Computed values

RPBE//rev-vdW-DF2 gives the reaction I2* → 2 I* on Al-terminated Al3Ti(110) (remark: no saddle, as the path falls straight to the products; a reactant or product has no intact minimum) an energy of the proposed path's top relative to the gas-phase reactant of -1.91 eV.
RPBE//rev-vdW-DF2 predicts that *IrH(PF$_{3}$)$_{4}$ → *Ir(PF$_{3}$)$_{4}$ + *H over Ir(111) (remark: no saddle, as the path falls straight to the products; further bonds break past the saddle) has an energy of the proposed path's top relative to the gas-phase reactant of 1.42 eV.